{"formula": "tetragonal LiPdH", "sg": "P4/mmm", "xc": "BEEF-vdW", "density of electronic states g(E) within roughly 0.4 eV on either side of the Fermi level [states/eV per atom]": 0.144}
{"formula": "orthorhombic tungsten diphosphide", "sg": "Cmc2_1", "case": "Al atom occupying a W lattice site, 25% Al", "xc": "LDA", "density of electronic states g(E) within roughly 0.4 eV on either side of the Fermi level [states/eV per atom]": 0.305}